Simulation summary

Ni4 Ta3 (No. 139), +0.8% biaxial strain in the (110) plane by hybrid DFT (HSE06) -> calculated band gap 0.00 eV
Na2 Pb1 Se4 Si1 (No. 121) by WC -> average volume per atom 26.9 A^3/atom
wurtzite-stannite Cu2CdSiS4, +1.5% biaxial strain in the (010) plane, other dimensions held by PBEsol0 -> calculated smallest valence-to-conduction band gap at the same k-point 2.841 eV; vs observed: unstrained Cu2CdSiS4 (orthorhombic, Pmn21): band gap = 2.45 eV
TaPt2Ni (Pmmn) by hybrid DFT (HSE06) -> formation enthalpy -0.77 eV/atom
Al6 Fe1 Zn2 (No. 189) by PET-OMat-S (machine-learned potential) -> elastic stiffness coefficient c44 25.79 GPa, Poisson's ratio from the Hill-averaged bulk and shear moduli 0.314, vL (polycrystal) 5.568 km s⁻¹, transverse acoustic velocity vT in polycrystalline form 2.898 km s⁻¹, Debye temperature from elastic constants 390.3 K
MnCo2Ni4Pt (Fmm2) by DFT (PBEsol) -> average volume per atom 11.3 A^3/atom
NiPdIn2 (Pmm2), +0.5% biaxial strain in the (001) plane by MACE-MPA-0 (machine-learned potential) -> average volume per atom 16.9 A^3/atom
Mo1 Te6 Ti2 (No. 12) by r²SCAN+rVV10 (remark: doubtful) -> mean density of states in a window of roughly ±0.2 eV centred on EF 0.352 states/eV per atom